Computed values

hafnon (HfSiO₄), Ti_Hf–Va_Hf center by HSE06 (remark: the host may rearrange around Ti_Hf–v_Hf(+2); the host may rearrange around v_Hf(+2)) → binding energy (positive if they attract) (Ti_Hf(0) + v_Hf(+2) → Ti_Hf–v_Hf(+2)) 0.71 eV